Computed values

1. hexagonal La2O3 (#164), Fe_La, charge +2, spin 7/2, about Cs symmetry, nucleus: La with 7 O at 2.33 to 2.71 Å, 5.87 Å from the atom with the most spin, mean of 2 alike: r2SCAN on HSE06 geometries N↑ − N↓ in the atom's Voronoi cell 0.011 electrons
2. PH2 adsorbed on the Al/Ru-terminated RuAl(110) surface: r2SCAN+rVV10//rev-vdW-DF2 (remark: the same calculation in rev-vdW-DF2 missed its lab check; the slab's lower magnetic state isn't used) ΔE_f [PH3(g)/H2(g) reference] -2.32 eV
3. near-interfacial interstitial C in a stack of nitrided SiO2 on the polar faces of 4H-SiC, 5.4 Å into the 4H-SiC from interface 2, the C face, (000-1), of 4H-SiC against nitrided SiO2, bonded to 1 C + 2 Si at charge +2, bonded to 4 Si at charge -2: HSE06 (remark: one site in one model) integrated spin density in charge state +1 1 Bohr magnetons, distance from the C atom to its nearest bonded neighbour, C, charge state +1 1.303 angstrom, IAO charge of the C atom, charge state +1 -0.52 e, largest local magnetic moment by Hirshfeld analysis, on C, charge state +1 0.38 Bohr magnetons
4. amorphous In-Ga-Zn-O (In:Ga:Zn = 2:1:1), In atom (bonded to 6 O; to 5 O without the defect; 3.57 Å from the defect) at an O vacancy with one H 2.6 Å away (charge -1; as H on metal; the missing O was bonded to 2 In and 2 Zn; the metals nearest to the vacant site are Zn at 1.6 Å, In at 1.9 Å, In at 2.1 Å, Zn at 2.5 Å and Zn at 3.5 Å): r2SCAN (remark: such values missed their lab check, which had only other elements; a learned potential made the glass; metals trap two of the electrons, and in HSE06 such forms are almost never as stable as charge +1; the sign means little, as η is near 1) ¹¹⁵In NMR quadrupolar coupling parameter C_Q 124 MHz, electric field gradient asymmetry parameter 0.94
5. bulk InN (P63mc) in which germanium occupies 6.25% of the indium positions (impurity density 2.0×10²¹ cm⁻³), periodic charge-neutral doping, pristine r2SCAN lattice constants, SOC not included: r2SCAN (remark: the same calculation in HSE06 missed its lab check) Fermi energy measured from the top of the valence band 1.979 eV, energy upshift ΔE of the fundamental absorption edge 2.178 eV, conduction-electron optical mass m_opt 0.580 m_e, ω_p (unscreened) 2.18 eV
6. gas-phase dissociation NiMe2(cod)⁺ (rearranged) → NiMe2 + cod⁺, cod: 1,5-cyclooctadiene: ωB97M-V//ωB97X-D3(BJ) (remark: not checked against measurements; a ground state's spin is unsure) D(0 K) 4.96 eV
7. MFM capacitor at V = 0 (film: Pca21 Hf0.5Zr0.5O2 (001), both electrodes: Mo (110)), 8 cation planes thick, ordered alloy, bcc Mo strained to fit the film, abrupt single-domain model, polarization counted from cubic fluorite, with Ta in place of the metal of the electrode's first plane at its top interface, polarized toward the top interface, at the interface that the polarization points away from: r2SCAN+rVV10 (remark: not checked against measurements) out-of-plane separation Δz between the film's outermost cations and the electrode's terminating plane 2.78 angstrom, buckling of the interfacial electrode plane 0.29 angstrom, electrode Bader charge (half nearest the interface) 2.94 e/nm², average Bader charge of the film's outermost O atoms -1.24 e, Δz_max of the film's O beyond its outermost cations 1.47 angstrom
8. first transition state in the aqueous cleavage of the Sc-O bond of Sc(OH)2(H2O)-OSi(OH)3 (a cluster model of a silicate of Sc) by F⁻, 3 further explicit waters, etchant at 1 mol/L, a path on which the metal first binds the new group; at this point: Sc-F forms: B3LYP-D4/C-PCM scandium–oxygen separation along the bond to the leaving group 2.049 angstrom, modulus of the imaginary frequency ω_i 87 cm^-1, forming Sc–F bond distance 2.927 angstrom, angle between the forming bond and the leaving-group bond 78 degrees
9. amorphous In-Ga-Zn-O (In:Ga:Zn = 5:1:6), O atom (neighbours Zn at 2.03 Å (which has 5 O), In at 2.15 Å (5 O), In at 2.16 Å (6 O), In at 2.21 Å (5 O)), undefected host, quenched structure no. 5: HSE06 ΔSCF on r2SCAN geometries (remark: not checked against measurements; a learned potential made the glass) E_B(O 1s) − ⟨E_B(O 1s, defect-free film)⟩ 0.13 eV
10. amorphous GaZnO_x (Ga/Zn = 1/5), O atom (bonded to 4 Zn; 3.19 Å from the defect) at interstitial H (charge -1; as H on metal; nearest metals Zn at 1.5 Å, Zn at 2.0 Å, Zn at 2.7 Å, Zn at 2.8 Å and Zn at 3.0 Å): r2SCAN (remark: such values missed their lab check; a learned potential made the glass; usually not the lowest form at this charge) C_Q(¹⁷O) 2.53 MHz, electric field gradient asymmetry parameter 0.37
11. tetragonal α-cristobalite SiO2(101) with a surface OCH3 coverage of 4.9 per nm², one impact of a neutral 25 eV Ar atom, incident along the normal, on a line that passes 2.00 Å from H 1.9 Å above the top and 1.51 Å from H 0.6 Å above the top, slab at 0 K: RPBE on r2SCAN geometries (remark: not checked against measurements; one trajectory, not a mean) lasting energy change of the relaxed slab holding the Ar and whatever left it, at rest, relative to the untouched slab and the free projectile 3.00 eV
12. bare m-HfO2(001) surface, F atom (bonded to C) of intact adsorbed CHF3, adsorbed at a surface density of 0.95 × 10¹⁴ per cm²: r2SCAN+rVV10 (remark: the surface is metastable, as it has a lower form; a bond of the surface opens) bond distance R(F–C) 1.31 angstrom, vertical offset Δz from the highest non-H atom of the pre-adsorption surface 2.7 angstrom
13. Σ9 (221)[1-10] symmetric tilt GB in fcc Ir with substitutional Th, uniaxial tensile strain along the GB normal at 0 K with fixed transverse dimensions, one thorium atom per 0.45 nm² of GB, bicrystal of 76 sites, 5.4 Å wide at its narrowest, 13 Å between GBs: RPBE (remark: not checked against measurements) last normal stress before it first gives way 14.4 GPa
14. c-BP, Co_i, net charge: +1, number of unpaired electrons: 2: HSE06 (partly with r2SCAN force constants) + T-matrix (remark: not checked against measurements; leaves out scattering by the defect's spin or reorientation; from a small supercell, whose images affect the defect strongly) lowest resonance frequency of phonon scattering from scattering phase shifts, sharp and broad resonances alike 5.8 THz
15. reaction Ni(CH2CHCH2)(Cp)* → Ni(cyclo[CCHCHCHCH])(CH2CHCH2)* + H* on Ni-terminated δ-Ni2Si(100) (axes b < a < c) precovered with 2.9 N(CH3)2 per nm², surface cell area 1.05 nm²: RPBE//rev-vdW-DF2 (remark: the layer rearranges into a higher form than its reference, and a lower one may exist) transition-state energy relative to the gas-phase reactant 1.94 eV
16. H interstitial close to the Si(001)/Si3N4 interface, d = 0.4 Å from interface 1 into the a-Si3N4, q = +1: bonded to 1 N, q = -1: bonded to 1 Si, Fermi level at the valence-band maximum of Si, relative to H2 molecules: HSE06 (remark: one site in one model; not checked against measurements) E_f (q = -1) 1.68 eV
17. oxygen vacancy near the a-La2O3/a-HfO2 interface, 0.4 Å deep in the a-La2O3 layer measured from interface 2, bonded to 1 Hf and 3 La: r2SCAN (remark: one site in one model; shallow levels aren't counted; the defect moves or rebonds away from this site; a lower structure may be missing) thermodynamically stable charge state with E_F at the valence band maximum of amorphous La2O3 2 e, stable charge state with the Fermi level at the conduction band minimum of a-La2O3 0.00 e
18. amorphous In-Ga-Zn-O (In:Ga:Zn = 2:3:1), O atom (bonded to 1 In and 2 Ga; 2.79 Å from the defect) at interstitial H (charge +1; as a hydroxyl; nearest metals Ga at 2.5 Å, In at 2.6 Å, In at 2.8 Å, In at 2.8 Å and In at 3.1 Å): LAK on r2SCAN geometries (remark: such values missed their lab check; a learned potential made the glass) C_Q(¹⁷O) 4.66 MHz
19. IrSi (#62), Ni_i: RPBE on r2SCAN geometries (remark: not checked against measurements) dissolution energy of Ni, referenced to bulk Ni 0.76 eV
20. Si–O bond cleavage in Si(OSiH3)(OH)F-OSiH3 (SiO2 cluster model) by two HF molecules in aqueous solution, associative reaction path, 1 M etchant as a preformed complex, 3 added explicit waters: ωB97M-V/SMD//B3LYP-D4 (remark: this method missed its lab check) relative free energy of the product complex (PC) at 25 °C, with the sum of the isolated reactants set to zero 11.2 kJ/mol
21. O dangling bond (backed by one Si) with added F near the interface of SiO2 on Si(001) (model 3), in the amorphous SiO2, 5.4 Å away from interface 1: TASK (remark: one site in one model; one charge is only metastable; a lower structure may be missing; the passivant doesn't stay bonded at the defect; the defect moves or rebonds away from this site; the same calculation in HSE06 missed its lab check) (0/-1) charge transition level above the Si VBM -1.23 eV, (-1/-2) charge transition level above the Si VBM 1.19 eV
22. interstitial H in amorphous In-Al-Zn oxide (In:Al:Zn = 3:1:2), mean over samples: HSE06 + transition-state theory with r2SCAN prefactors (remark: a learned potential made the glass; the activation energy is too high, to judge by measurements on In-Ga-Zn oxides) log10 defect diffusivity (cm²/s), 100 °C, E_F at conduction band minimum, trapping at q = -1 -18.5, log10 defect diffusivity (cm²/s), 200 °C, E_F at conduction band minimum, trapping at q = -1 -14.9, log10 defect diffusivity (cm²/s), 300 °C, E_F at conduction band minimum, trapping at q = -1 -12.6, log10 defect diffusivity (cm²/s), 400 °C, E_F at conduction band minimum, trapping at q = -1 -10.9
23. alpha-Al2O3 (R-3c), La on Al's site next to interstitial Cu, in its lowest form at each charge: HSE06 (remark: not checked against measurements) ΔV_rel (q = +1, E_F = E_V) 28.4 Å^3, Ω_rel for q = +1 with E_F at the conduction-band minimum 36.6 Å^3, biaxial strain coefficient of the formation energy ((001) plane, tensile strain positive) in charge state +1, Fermi energy at the valence-band maximum -706 meV/%, strain derivative of the defect formation energy under uniaxial tension along [100], charge state +1, Fermi level at the VBM -248 meV/%
24. H interstitial in amorphous In-Sn-Zn-O (In:Sn:Zn = 1:1:1), n = 18 electron-trap sites, E_F = E_CBM: HSE06 (remark: a learned potential made the glass; not checked against measurements) proportion of sites with a stable charge of +1 100 %
25. amorphous In-Ga-Zn-O (In:Ga:Zn = 1:3:6), O atom (neighbours Ga at 1.84 Å (which has 4 O), Zn at 1.93 Å (4 O), In at 2.21 Å (6 O); 3.0 Å from the defect) at an O vacancy (charge +2; the missing O was bonded to 1 Ga and 3 Zn; nearest metals Zn at 2.0 Å, Zn at 2.0 Å, Ga at 2.2 Å, Zn at 2.8 Å and Ga at 3.0 Å), broadened by 1 eV, energy scale aligned to the experimental peak of ZnO: r2SCAN with half a core hole (remark: such values missed their lab check; a learned potential made the glass; includes a lasting rearrangement of the glass) E_onset (O K-edge, σ = 0.25 Mb) 531.48 eV, normalized first moment of the O K-edge XAS spectrum over 528–548 eV 538.79 eV, energy of the 1st of 3 peaks in the oxygen K-edge X-ray absorption spectrum 534.1 eV, O K-edge NEXAFS peak energy (2nd peak out of 3) 537.3 eV, oxygen K-edge NEXAFS peak position (3rd peak out of 3) 544.6 eV
26. NbB2 (#191), hydrogen trapped by the niobium vacancy, H in 1-fold B coordination: r2SCAN (remark: not checked against measurements; the real crystal is probably full of vacancies, unlike this ideal one) interstitial H–vacancy binding energy without zero-point correction (positive = attractive) 1.08 eV, vacancy trapping energy of interstitial hydrogen with zero-point correction (positive when trapping is favorable) 1.12 eV
27. an extra Rh atom in amorphous Ta36Si14N50, relaxed from the largest voids, mean over sites: r2SCAN (remark: this method missed its lab check; a learned potential made the glass; the glass settled further at some sites; an estimate, as the glass settled further at some sites; single hops understate the barrier to diffusion) saddle-point energy of the lowest-barrier hop relative to bulk Rh 1.35 eV
28. the reaction SiCl3OH* → SiCl2OH* + Cl* on Si-terminated Mo3Si(110) precovered with 11.8 O per nm², 1.35 nm² cell: r2SCAN+rVV10//rev-vdW-DF2 (remark: not checked against measurements; the surface itself rearranges; it may split as it lands; the layer rearranges into a lower form than its reference; the layer has a lower arrangement that the search missed) Δ_rE for separately adsorbed species -0.01 eV
29. InGaZnO4 (amorphous), reaction Zn-O + H2 → Zn-H + H-O of one molecule with one Zn-O bond, at one 1.99 Å bond picked for a low product, with the attacked Zn bonded to 4 O, and the leaving O to 1 Ga, 1 Zn and 1 In at angles of 100° and 116° to the bond: transition-state theory on r2SCAN+rVV10 (remark: not checked against measurements; a learned potential made the glass; other bonds change too; reducing the cations instead may be far more favourable; no tunnelling or back reaction) log10 prefactor (s⁻¹, incl. ZPE term, 25 °C) 13.3, log10 prefactor (s⁻¹, incl. ZPE term, 400 °C) 13.4, log10 prefactor (s⁻¹, incl. ZPE term, 900 °C) 13.4
30. polar orthorhombic (Pca21) Hf0.5Zr0.5O2 with C on 3.12% of the anion sites and compensating vacancies on 3.12% of the O sites, stress-free, one quasi-random Hf16Zr16C2O60 cell, uniform polarization reversal with the polar and spacer layers swapping roles: r2SCAN+rVV10 (remark: this method missed its lab check; real films switch at far lower fields) intrinsic coercive field from the maximum slope of the switching path, forward 8.8 MV/cm, intrinsic coercive field from the maximum slope of the switching path, backward 3.6 MV/cm
31. PH3 adsorbed on a bare GaSb(110) slab, molecular adsorption, coverage 0.63 nm⁻²: r2SCAN+rVV10 shortest P_ads–Ga_surf bond distance 2.47 angstrom, maximum change in P–H bond length upon adsorption -0.009 angstrom
32. a Ge dangling bond (backed by three Ge) with N in place of the Ge near the interface of GeO2 on Ge(001), 0.8 Å into the Ge from interface 1: r2SCAN (remark: one site in one model; not checked against measurements) passivation reaction energy (negative if exothermic) exchanging atoms with N2 molecules and Ge (Fermi level at mid-gap of Ge) 0.37 eV